DFT results

formula	symmetry	system	functional	remark	result
single Hf_Si defect 0.6 Å beneath the Si-terminated (111) surface of C54-TiSi2	-	axes a < b < c	rev-vdW-DF2	the clean surface is partly reconstructed	h_Hf above the clean-surface top atomic plane -0.26 Å; Hf offset from the lattice site 0.38 Å; shortest Hf–Ti distance 2.63 Å; shortest Hf–Si distance 2.71 Å; Bader charge of the hafnium atom 0.58 e; largest atomic displacement in the host lattice 0.42 Å
silanol-terminated SiO2 (α-cristobalite, (101) face) with 4.9 single ≡Si–OH sites per nm²	-	O atom (bonded to W) of intact adsorbed WOF4, coverage 0.61 per nm²	r²SCAN+rVV10	-	oxygen–tungsten bond length 1.68 Å; height along the surface normal, measured from the adsorbate-free slab's topmost heavy atom 3.8 Å
amorphous In-Ga-Zn-O (In:Ga:Zn = 1:1:2)	-	O atom (neighbours Zn at 2.01 Å (which has 4 O), In at 2.08 Å (4 O), In at 2.19 Å (6 O), In at 2.20 Å (6 O); 4.0 Å from the defect) at an O vacancy holding one H (charge 0; as H on metal; the missing O was bonded to 1 In and 2 Zn; nearest metals Zn at 1.8 Å, Zn at 2.2 Å, Zn at 2.8 Å, In at 3.0 Å and Zn at 3.3 Å)	DFT-r2SCAN	a learned potential made the glass; it may ionize in a larger cell; this form is never the stable one in HSE06	s-projected atomic spin population (PAW sphere) 0.009 electrons; on-site p spin magnetisation within the PAW radius 0.051 electrons
bare (100) facet of MgO	-	reaction Mg* + Al(C2H5)3(g) → [1 Al in Mg's place, with 1 C2H5 adsorbed]* + Mg(C2H5)2(g) at a top Mg atom (originally bonded to 5 O), 1.41 nm² cell	rev-vdW-DF2//r²SCAN+rVV10	not checked against measurements	reaction energy for the conversion step 1.08 eV
Ru(0001), with a quarter layer of O in hcp hollows (2×2)	-	surface Ru atom (bonded to 9 Ru, and to F of the adsorbate; 1.2 Å below the adsorbate-free surface's top heavy atom; one of 2 alike) beside reacted F2 (split into 2 × F (on Ru)), coverage 0.99 per nm²	RPBE ΔSCF on r²SCAN+rVV10 geometries	its lab check passed, but had no case like this; other products may be lower	Ru 3d5/2 binding energy (referenced to the Fermi level, calibrated to one measured line) 280.06 eV; ruthenium 3d5/2 core-electron binding energy shift (ΔCEBE) from the same level in the substrate 0.06 eV
diamond cubic elemental silicon	Fd-3m, No. 227	Sb-vacancy complex (Sb_Si–V_Si), in the lowest form on its migration path	DFT-PBEsol	a rival form or path lies close; the same calculation in r2SCAN missed its lab check	ΔV_rel (q = +1, EF = EV) -9.0 Å^3; V_rel (q = +1, EF = CBM) -12.0 Å^3
amorphous In-Ga-Zn-O (In:Ga:Zn = 2:1:1)	-	O atom (bonded to 2 In and 1 Zn at 1.96 to 2.10 Å), defect-free, quenched sample 2	DFT-r2SCAN	such values missed their lab check; a learned potential made the glass	¹⁷O QCC (C_Q) 2.86 MHz; asymmetry parameter of the nuclear quadrupole interaction 0.35
low-density a-InGaZnO4 model with ρ = 4.75 g·cm⁻³	-	O atom (bonded to 2 In and 1 Zn; 3.49 Å from the defect) at interstitial H (charge -1; as H on metal; nearest metals Ga at 1.7 Å, Zn at 1.8 Å, Ga at 3.1 Å, In at 3.4 Å and In at 3.5 Å)	HSE06 on r²SCAN geometries	such values missed their lab check; a learned potential made the glass; usually not the lowest form at this charge	¹⁷O QCC (C_Q) 4.39 MHz